{"compound": "Sr-Ir-Zn compound Sr₂IrZn", "space_group": "R3m, No. 160", "system": "neutral Ir-on-Zn antisite defect (IrZn), 28-atom cell", "method": "SG4", "N(E) within ~0.4 eV of E_F [states/eV per atom]": 0.643}
{"compound": "Ag-Cu compound Ag₅Cu₄", "space_group": "P31m, No. 157", "system": "neutral vacant Ag site (VAg) (next to 6 Ag and 6 Cu), 27-atom cell", "method": "HISS", "N(E) within ~0.4 eV of E_F [states/eV per atom]": 0.232}
{"compound": "Ti3Nb3Ge4", "space_group": "C2", "system": "Si substituting for Ge (site 1 of 3), 1 in 12", "method": "DFT (r2SCAN)", "N(E) within ~0.4 eV of E_F [states/eV per atom]": 0.404}
{"compound": "Sr3Sn5", "space_group": "Cmcm", "method": "DFT (PBEsol)", "N(E) within ~0.4 eV of E_F [states/eV per atom]": 0.404}
{"compound": "NiSiP2", "space_group": "P3m1", "system": "Ge substituting for Si, 1 in 9", "method": "r²SCAN+rVV10", "N(E) within ~0.4 eV of E_F [states/eV per atom]": 0.359}
{"compound": "Sc4SnC2Se", "space_group": "P-6m2", "method": "revTPSS", "N(E) within ~0.4 eV of E_F [states/eV per atom]": 0.247}
{"compound": "Sr-Pd-Ni-Zn compound SrPdNiZn", "space_group": "R3m, No. 160", "method": "hybrid DFT (HSE06)", "N(E) within ~0.4 eV of E_F [states/eV per atom]": 0.327}
{"compound": "platinum tin antimonide (Pt₅SnSb)", "space_group": "P4/mmm, No. 123", "method": "LAK", "N(E) within ~0.4 eV of E_F [states/eV per atom]": 0.341}